compound & space group & theory & wavelength (dip in reflectance) [nm] & reflectance (dip in reflectance) [%] \\
\hline
orthorhombic ZnAg$_{5}$Sc$_{6}$ & Cmmm, #65 & r²SCAN & 540 & 34 \\
CaPdAs & Pnma & r²SCAN & 630 & 18 \\
cubic InNi$_{4}$Zr & F-43m, #216 & r²SCAN & 600 & 49 \\
Y2ZnAl2 & Immm & r²SCAN & 420 & 43 \\